Calculated properties

Cu-doped Ir(100) (one substitutional dopant, site 3.8 Å below the surface) by rev-vdW-DF2 (remark: this method missed its lab check on pure metals; the real surface reconstructs, unlike this one) => energy to replace one iridium atom with copper using the elemental solids as reservoirs 0.52 eV